L10 NiCu / DFT-LDA / lowest ω$_{opt}$(Γ) (< 0 if imaginary): 202.0 cm⁻¹